{"formula": "SrSCl", "sg": "Immm, #71", "xc": "DD-r²SCANH with spin-orbit coupling", "computed Eg [eV]": 4.46}
{"formula": "CuPaF6 (copper protactinium fluoride)", "sg": "R-3, #148", "xc": "r²SCAN+rVV10", "compression modulus [GPa]": 27}
{"formula": "AgAuS (silver gold sulfide)", "sg": "P21/m, #11", "case": "(100)-oriented surface", "xc": "the study of adsorption in HSE06+D4 (starting from r²SCAN's structures)", "O adsorption energy (HSE06+D4) [eV]": 2.64, "S adsorption energy (HSE06+D4) [eV]": 0.85, "E_ads(O) − E_ads(S) (HSE06+D4) [eV]": 1.788}
{"formula": "chalcopyrite ZnGeSb2", "sg": "I-42d, #122", "xc": "HSE06", "computed Eg (direct) [eV]": 0.61, "computed electronic band gap Eg with SOC included [eV]": 0.39}
{"formula": "Mn-Co-Ga compound MnCo2Ga4", "sg": "P4/mmm, #123", "case": "(112)-oriented surface", "xc": "r²SCAN", "remark": "on (112), N next to Co and Ga, H to Co", "r2SCAN E_act for NH3_ads dissociation [eV]": 1.04, "dissociative adsorption barrier of gas-phase NH3 (r2SCAN) [eV]": 0.19, "ETS for NH3 dissociation in r2SCAN [eV]": 0.193}
{"formula": "Ti2AlC MAX phase", "sg": "P63/mmc, #194", "case": "(0001)-oriented surface", "xc": "r²SCAN", "remark": "on the Al side of (0001), next to Al", "EFS(H2O dissociation, adjacent fragments, r²SCAN) [eV]": -1.34}
{"formula": "Nb2CuSi2 (niobium copper silicide)", "sg": "C2/m, #12", "xc": "r²SCAN", "calculated density [g/cm3]": 7.00, "energy above the convex hull of competing phases [meV/atom]": 55, "cohesive energy [eV atom⁻¹]": 5.74, "electronic density of states at the Fermi level N(EF) [per eV per atom]": 0.43}
{"formula": "Ca-Mg-Ga compound CaMg6Ga2", "sg": "P4/mmm, #123", "case": "(112)-oriented surface", "xc": "r²SCAN", "H2 adsorption energy ΔE_ads in the molecular state from r2SCAN [eV]": -0.09}
{"formula": "MgHgZn2S4 (magnesium mercury zinc sulfide)", "sg": "I-42m, #121", "xc": "HSE06 under pressure (with r²SCAN's cells and pressures)", "dE_g/d ln V of the lowest direct gap (HSE06) [eV]": -3.67}
{"formula": "Ti6Rh7Ga16", "sg": "Fm-3m", "xc": "r²SCAN", "calculated density [g/cm3]": 8.02, "energy above the convex hull of competing phases [meV/atom]": 64, "cohesive energy [eV atom⁻¹]": 4.45, "electronic density of states at the Fermi level N(EF) [per eV per atom]": 0.48}
{"formula": "HoCu11Si (holmium copper silicide)", "sg": "C2/m, #12", "xc": "r²SCAN", "calculated density [g/cm3]": 8.90, "energy above the convex hull of competing phases [meV/atom]": 27, "electronic density of states at the Fermi level N(EF) [per eV per atom]": 0.34}
{"formula": "Lu16NbV15O64", "sg": "I-4m2", "xc": "r²SCAN", "total magnetic moment per atom [μ_B/atom]": 0.00}
{"formula": "MgCdGe2As4", "sg": "I-4, #82", "case": "H_i", "xc": "the study of a defect (r²SCAN+rVV10, against HSE06's band edges)", "defect formation energy at mid-gap under the most favorable growth conditions [eV]": 1.47}
{"formula": "Y3Ni7B2 (yttrium nickel boride)", "sg": "P63/mmc, #194", "xc": "r²SCAN", "compression modulus [GPa]": 147}
{"formula": "K2Cu2HfSe4 (potassium copper hafnium selenide)", "sg": "C2/m, #12", "case": "(20-1)-oriented surface", "xc": "r²SCAN", "surface energy γ [J/m2]": 0.29}
{"formula": "Th2Mn12P7 (thorium manganese phosphide)", "sg": "P-6, #174", "case": "(21-30)-oriented surface", "xc": "r²SCAN", "surface energy γ [J/m2]": 1.54}
{"formula": "U-Fe-Sn compound U2Fe2Sn", "sg": "P4/mbm, #127", "xc": "r²SCAN", "total magnetic moment per atom [μ_B/atom]": 0.24}
{"formula": "Mg2Pd21P6 (magnesium palladium phosphide)", "sg": "Fm-3m, #225", "xc": "r²SCAN", "calculated density [g/cm3]": 9.48, "energy above the convex hull of competing phases [meV/atom]": 2, "cohesive energy [eV atom⁻¹]": 4.35, "electronic density of states at the Fermi level N(EF) [per eV per atom]": 0.28}
{"formula": "Nb9VO25", "sg": "I-4", "case": "Zr on V's site", "xc": "r²SCAN, against HSE06's band edges", "donor ionization energy [eV]": 2.05, "acceptor level position above Ev [eV]": 1.46, "deepest defect transition level, from the nearer of the VBM and CBM [eV]": 1.46}
{"formula": "Zr3BN", "sg": "Cmcm, #63", "case": "(023)-oriented surface", "xc": "r²SCAN", "electron work function [eV]": 4.02}
{"formula": "Zr2PS", "sg": "R3m, #160", "xc": "r²SCAN", "ΔEf [eV atom⁻¹]": -1.61}
{"formula": "Li-Pt compound LiPt2", "sg": "Fd-3m, #227", "case": "(100)-oriented surface", "xc": "r²SCAN", "surface energy γ [J/m2]": 1.44}
{"formula": "InTe2 (indium telluride)", "sg": "C2/m, #12", "xc": "r²SCAN+rVV10", "cell volume per atom [Å³ per atom]": 32.6}
{"formula": "6H-silicon carbide", "sg": "P63mc, #186", "xc": "the Wannier-Mott model (on r²SCAN's masses and permittivity)", "remark": "by the Wannier-Mott model", "computed binding energy of the exciton associated with the optical gap [eV]": 0.09}